Calculated properties

Calculations on the band of the antisymmetric C-H stretch of CH3 bonded to C (2 modes per cell) at the reacting site after the step O-H* + SiMe3(OEt) → O-SiMe2(OEt)* + CH4 on amorphous SiO2 with 4.1 OH/nm² (1.5 nm² cell) with GGA-PBEsol (remark: not checked against measurements; one small patch, and a learned potential made the glass; the product may have lower forms; rough, from few k-points) yield an IR intensity per cell summed over both in-plane directions of 240 km/mol.